First-principles data

rev-vdW-DF2 predicts that Ti(C6H6)(ads) on TiN(100) with N/Ti termination has a shortest Ti–N bond length between adsorbate and surface of 1.90 Å, a minimum Ti-Ti bond length between adsorbate and surface of 2.78 Å, a length of the longest Ti-C bond within the adsorbed species of 2.38 Å and a d_max(C-C) within the adsorbate of 1.46 Å.